Cu3In2AlO6 in P-3m1, +0.5% biaxial strain in the (10-10) plane / DFT-PBEsol (remark: doubtful) / hole eff. mass (directional harmonic avg.) 2.333 m_0
ordered In0.5Al0.5Sb in R3m, under biaxial strain of +0.75% in the (0001) plane / DFT-PBEsol / hole eff. mass (directional harmonic avg.) 0.064 m_0 / E_strain 1.099 meV atom⁻¹ / mean biaxial stress (tension positive) 0.736 GPa
cubic SrTiO3 in Pm-3m / RPBE / hole eff. mass (directional harmonic avg.) 1.230 m_0
Ge4SSe3 in Pm, +1% biaxial strain in the (001) plane / GLLB-SC (remark: doubtful) / hole eff. mass (directional harmonic avg.) 0.534 m_0
CdZnSe2 in P-3m1, on the lattice of CdZnTe2 / r2SCAN+rVV10 / hole eff. mass (directional harmonic avg.) 1.451 m_0
YScAlN3 in P3m1 / DFT-PBE / hole eff. mass (directional harmonic avg.) 0.422 m_0
TaSbO5 in Cmcm / DFT-PBEsol (remark: doubtful) / hole eff. mass (directional harmonic avg.) 1.507 m_0
CsTlCl2 in P-3m1 / DFT-PBEsol / hole eff. mass (directional harmonic avg.) 1.897 m_0 / Voigt–Reuss–Hill shear modulus 6.79 GPa / Young's modulus (Voigt–Reuss–Hill average) 18.08 GPa / c11 22.69 GPa / c12 14.59 GPa
SrSnS3 in Pnma, +3% uniaxial strain along [100] / DFT-PBEsol / hole eff. mass (directional harmonic avg.) 0.813 m_0 / E_strain 2.546 meV atom⁻¹ / axial stress under uniaxial loading (tensile positive) 1.236 GPa
ordered W0.5Mo0.5S2 in R3m, under biaxial strain of +2% in the (0001) plane / DFT (LDA) / hole eff. mass (directional harmonic avg.) 0.574 m_0
YAl4N5 in Immm / DFT-PBE / hole eff. mass (directional harmonic avg.) 0.447 m_0
ordered Sn0.375Si0.625 in P-43m, P = 2 GPa / DFT-PBEsol / hole eff. mass (directional harmonic avg.) 0.185 m_0